Simulation summary

- CrSbO3 in R3c: r²SCAN+rVV10 net spin moment 0.00 μB/atom